| Crystal | Space group | Case | Theory | Remark | Result |
|---|---|---|---|---|---|
| Y3BiO6 | R-3 | (0001) surface | G₀W₀@r²SCAN, with the vacuum from r²SCAN | about 0.5 eV more on a face of like energy | IP (G0W0) 4.79 eV; depth of the G0W0 quasiparticle conduction band edge below the vacuum level 0.39 eV |
| Ba2AcPt | P4/nmm | - | r²SCAN | - | ΔH$_f$ -0.64 eV/atom |
| ScAgGa | P-6m2 | - | r²SCAN | - | volume 18.4 A^3/atom |
| defect chalcopyrite mercury gallium telluride | - | - | G₀W₀@r²SCAN (with r²SCAN's spin-orbit coupling added) | - | calculated lowest direct energy gap at the G0W0 level including spin–orbit interaction 1.43 eV; calculated E$_g$,dir − E$_g$ (G0W0+SOC) 0.00 eV |
| Ba7Bi4O | C2/m | interstitial Li | r²SCAN+rVV10, against HSE06's band edges | - | donor ionization energy 0.16 eV; deepest defect transition level, from the nearer of the VBM and CBM 0.16 eV |
| tetragonal GaMg$_2$AgSe$_4$(102) surface | I$\bar{4}$2m, #121 | - | r²SCAN+rVV10 | - | surface energy per unit area 0.58 J/m^2 |
| tetragonal InCuSiS$_4$ | I$\bar{4}$, #82 | - | r²SCANh | - | calculated band gap 2.62 eV |
| trigonal Li$_2$TeCl$_6$ | P$\bar{3}$1m, #162 | - | r²SCAN+D4 | - | incompressibility 15 GPa |